DFT results

| Compound | Space group | Method | D(E) averaged from about 0.2 eV below to about 0.2 eV above E$_{F}$ [states/eV per atom] |
|---|---|---|---|
| TiYO$_{3}$ | Pm-3m | DFT-PBE | 0.387 |